At the r²SCAN level, Ag2AuSn in P3m1 shows a volume of 19.6 Å³/atom.

At the GFN1-xTB (tight binding) level, B4NPAs2 in Pmm2 shows a volume of 14.4 Å³/atom.